PBEsol run on ordered Mg0.5Cd0.5PbP2 [I-4] finished: formation energy = 0.02 eV per atom
WC run on Cd4SSe2Te [P-4m2] (remark: doubtful: it includes the strain energy of another functional's geometry) finished: formation energy = -0.51 eV per atom
PET-OMat-S (machine-learned potential) run on Cs6H4IBr [C2/m] finished: formation energy = -0.69 eV per atom
PBEsol run on PBiO5 [C2/c] finished: formation energy = -1.51 eV per atom
OFR2 run on Hf3VPt4 [I4mm] finished: formation energy = -0.76 eV per atom
PBEsol run on Ag2Te2Se [C2/m] finished: formation energy = 0.03 eV per atom
PBEsol run on CaLi2Zn2 [I4/mmm] finished: formation energy = -0.06 eV per atom
HSE06 run on ordered Mg0.4Zn0.4Cd0.2O [Cm] finished: formation energy = -1.88 eV per atom
PET-OMat-S (machine-learned potential) run on Ir2MnAl [P4/mmm] finished: formation energy = -0.57 eV per atom
PET-MAD-S 1.6 (machine-learned potential) run on CaGeTe2 [P4/mmm] finished: formation energy = -0.94 eV per atom
MACE-MPA-0 (machine-learned potential) run on Y2NiCuC [P4/mmm] finished: formation energy = -0.33 eV per atom
LDA run on V2Ru [P-3m1] finished: formation energy = -0.30 eV per atom